First-principles data

At the r²SCAN+U level, Fe₅O₁₂Rh₃ (space group P1, No. 1) shows a density of 6.24 g/cm³ and an energy above competing phases of 35 meV/atom.